{"formula": "tetragonal SnO", "case": "pair made of a missing O atom and the H interstitial, charge state +1, pseudo-D2d symmetry lowered to Cs", "xc": "PBEsol at r2SCAN's lattice", "remark": "the H fills the vacancy", "mean H–Sn distance over 3 neighbors of the defect H atom in a 72-site cell with one k-point [angstrom]": 2.318}